First-principles data

Within r2SCAN ΔSCF on r2SCAN+rVV10 geometries, an O atom (bonded to 2 O) of intact adsorbed O3 on bare m-HfO2(001) surface (adsorbed at an areal density of 0.95/nm²) (remark: its lab check passed, but had no case like this; the surface is metastable, as it has a lower form; at best metastable, as a reacted form is lower; a bond of the surface opens) is found to have an initial-state part of the O 1s shift (relative to the substrate's own line) of 4.16 eV.
A surface O atom (bonded to H and 3 La; donating an H bond to O; 0.4 Å above the adsorbate-free surface's top heavy atom) beside reacted HCOOH (split into CHO2 (on La) and H (on O)) on bare hexagonal La2O3(0001) (coverage 0.83 per nm²) was studied in r2SCAN ΔSCF on r2SCAN+rVV10 geometries (remark: its lab check passed, but had no case like this; the substrate's O line converged slowly; other products may be lower), where its initial-state part of the O 1s shift (relative to the substrate's own line) equals 1.26 eV.
Within r2SCAN ΔSCF on r2SCAN+rVV10 geometries, an O atom (in O3; bonded to O, and to Cl of the surface) of reacted O3 (turned into ClO3 (with Cl from the slab, on Si)) on α-cristobalite SiO2(101) with 4.9 Cl per nm² (coverage 0.61 per nm²) (remark: not checked against measurements; other products may be lower) is found to have an initial-state part of the O 1s shift (relative to O bonded to O in gaseous O3) of 1.68 eV.
A surface O atom (bonded to Zn, and to Cl of the adsorbate; 0.7 Å above the adsorbate-free surface's top heavy atom) beside reacted ClF3 (split into ClF2 (on O and Zn) and F (on Zn)) on (0001) face of wurtzite-structure ZnO after hydroxylation, carrying 5.6 OH bridges per nm² (adsorbed at an areal density of 0.92/nm²) was studied in r2SCAN ΔSCF on r2SCAN+rVV10 geometries (remark: its lab check passed, but had no case like this; the slab has an unscreened polarization field; the slab's own field lowers the top's lines by roughly 0.2 eV against the substrate's; other products may be lower), where its initial-state part of the O 1s shift (relative to the substrate's own line) equals 2.24 eV.
Within r2SCAN ΔSCF on r2SCAN+rVV10 geometries, a surface O atom (bonded to O and 3 Al; 3.6 Å below the adsorbate-free surface's top heavy atom) beside reacted F2 (split into 2 × F (on Al)) on amorphous Al2O3 bearing 7.2 fluorine atoms per square nanometer (adsorbed at an areal density of 0.90/nm²) (remark: its lab check passed, but had no case like this; one small patch, and a learned potential made the glass; the surface is metastable, as it has a lower form; other products may be lower) is found to have an initial-state part of the O 1s shift (relative to the substrate's own line) of 2.19 eV.